DFT results

compound; symmetry; system; functional; remark; result
Zr2AgAl; P4/mmm; neutral Al interstitial, cell size N_atoms = 32; r2SCAN; -; average DOS within approximately ±0.4 eV of the Fermi level 0.683 states/eV per atom
ε-Au3In; -; (001) face, thickness t = 20.5 Å; HSE06; -; work function 4.62 eV
Hf2NiAsP; P63/mmc; Ag substituting for Ni, 1 in 6; TM; doubtful: it includes the strain energy of another functional's geometry; substitution energy E_sub 3.07 eV
Hf2ZrNb2S10; P3m1; substitutional Bi impurity at the Nb site (site 1 of 2), on 1 of 6 sublattice sites; r2SCAN+D3(BJ); -; "lattice parameter a 3.596 Å; length of lattice vector c 29.18 Å; average distance from the impurity site to the 6 nearest atoms 2.726 Å; volume change per atom 2.727 %"
InGeO3; P-31m; (10-10) face, thickness t = 4.6 Å; HSE06; -; E_surf 1.02 J/m2
Sr2PdZn; R3m; neutral Pd antisite on the Zn site, cell size N_atoms = 28; r2SCAN+D3(BJ)-ATM; -; average DOS within approximately ±0.4 eV of the Fermi level 0.579 states/eV per atom
GeSiCSn; Pmm2; (100) face, thickness t = 12.6 Å; HSE06; doubtful: it includes the strain energy of another functional's geometry; E_surf 0.68 J/m2
MgSn5; P-62m; -; BEEF-vdW; -; average DOS within approximately ±0.2 eV of the Fermi level 0.520 states/eV per atom
damiaoite (PtIn2); -; substitutional Co impurity at the Pt site, on 1 of 8 sublattice sites; HSEsol; -; average DOS within approximately ±0.4 eV of the Fermi level 0.362 states/eV per atom
aluminum (Al); P31m; neutral single vacancy (site 3 of 4), cell size N_atoms = 54; PBEsol; -; "average outward displacement of the defect's nearest neighbors -0.038 Å; maximum displacement of a host atom from its unrelaxed position 0.127 Å"
Ni3In4; C2/m; (110) face, thickness t = 11.6 Å; r2SCAN+rVV10; doubtful: it includes the strain energy of another functional's geometry; E_surf 1.38 J/m2
Ga2PAs; -; (110) film, about 10 Å thick, with N for the outermost As; r2SCAN; doubtful: the cells may differ in a second way, such as a distortion that only some of them made, so their differences needn't come from the stated change; electron affinity (EA) 4.34 eV